At the r2SCAN+rVV10 level, free-standing porous graphene (one hexagon of six atoms removed, all 6 edge atoms singly H-terminated) with one H$_{2}$ molecule on it (in its physisorption well) shows a center-of-mass distance from the midplane of the sheet of 2.14 Å, a lateral offset d$_{∥}$ of the centre of mass relative to the defect centre of 0.03 Å, an acute angle between the molecule's axis and the sheet's normal of 87 degrees, a Bader charge of the molecule of 0.00 e, a shortest distance from the molecule's H to the sheet's H of 2.59 Å and a H-H bond length in the molecule of 0.744 Å.

According to r2SCAN+rVV10, one H$_{2}$O on free-standing 1L h-BN with a ring hexavacancy (6 edge atoms, one H each) (in its physisorption well) has a center-of-mass distance from the midplane of the sheet of 1.92 Å, a lateral offset d$_{∥}$ of the centre of mass relative to the defect centre of 0.69 Å, an angle between the line from the molecule's O to the mean of its H and the normal that points away from the sheet of 51 degrees, a Bader charge of the molecule of -0.01 e, a smallest separation between hydrogen in the molecule and nitrogen in the sheet of 2.35 Å and a shortest distance from the molecule's H to the sheet's H of 2.11 Å.

According to r2SCAN+rVV10, one HCl molecule on free-standing pristine hexagonal bilayer SiO2 (in its well within the opening) has a center-of-mass distance from the midplane of the sheet of 0.03 Å, an acute angle between the line from the molecule's Cl to its H and the sheet's normal of 0 degrees, a Bader charge of the molecule of 0.01 e, a smallest separation between hydrogen in the molecule and oxygen in the sheet of 2.74 Å, a smallest separation between chlorine in the molecule and silicon in the sheet of 3.45 Å and a Cl-H bond length in the molecule of 1.287 Å.